Computed values

Calculations on Zr2InS3 (#164) with DFT-PBE yield a V/N of 22.1 Å³/atom.
With DFT (LDA), we obtain for Cd5HgSe5Te (P3m1) a V/N of 28.6 Å³/atom.
With PET-OMat-S+D3(BJ) (machine-learned potential), we obtain for ordered AlAs0.5Sb0.5 (#160) ((0001) in-plane biaxial strain of +1%, no out-of-plane cell relaxation) a strain energy of 2.357 meV atom⁻¹ and an average in-plane stress (tensile positive) of 1.434 GPa.
Calculations on In3SbSeTe5 (#8) with DFT-PBEsol yield a heat of formation of -0.23 eV atom⁻¹.
With DFT-PBEsol, we obtain for TiSiO4 (#216) (under 1.5 GPa) (remark: doubtful) an average electron effective mass of 3.48 m0.
With DFT-PBEsol, we obtain for Mn2CoNiSb2 (#160) a D(E) averaged from about 0.2 eV below to about 0.2 eV above EF of 0.358 states/eV per atom, a spin polarization P close to the Fermi level of 96.54 % and a max. atomic spin moment ms of 3.394 μ_B.
With DFT-PBEsol, we obtain for La2Sb (#139) (-0.8% (001) biaxial strain) a D(E) averaged from about 0.2 eV below to about 0.2 eV above EF of 1.315 states/eV per atom, a strain energy of 1.553 meV atom⁻¹ and an average in-plane stress (tensile positive) of -0.874 GPa.
With DFT (LDA), we obtain for rutile GeO2 (#136) (+4.5% shear deformation between [100] and [001]) a strain energy of 8.270 meV atom⁻¹ and a shear stress of 6.226 GPa.
With PBE+D3(BJ), we obtain for ordered In0.125Ga0.625Al0.25Se (#156) (+3% (0001) biaxial strain) a V/N of 26.2 Å³/atom.
Calculations on SrTiO3 (P4/mbm) with DFT-PBEsol yield a computed bandgap of 1.85 eV. In experiments on SrTiO3 (perovskite), the band gap is 3.2 eV (approximate value).
Calculations on ordered Cd0.1Zn0.9 (#38) with DFT-r2SCAN yield a first-shell Zn bond distance (max.) of 3.140 Å.
With DFT-PBEsol, we obtain for NbWAlC (#187) (under 8 GPa) a V/N of 13.2 Å³/atom.
With DFT-PBE, we obtain for CuBiS3 (R-3c) (at 6 GPa) (remark: doubtful) a D(E) averaged from about 0.2 eV below to about 0.2 eV above EF of 0.361 states/eV per atom.
Calculations on ordered Mg0.75Zn0.25O (#221) with DFT-r2SCAN (remark: doubtful: it includes the strain energy of another functional's geometry) yield a heat of formation of -2.67 eV atom⁻¹.
With LAK, we obtain for Sn3As2 (#224) a D(E) averaged from about 0.2 eV below to about 0.2 eV above EF of 0.325 states/eV per atom.
Calculations on MgZrRuZn (#216) with DFT (LDA) yield a computed bandgap of 0.00 eV.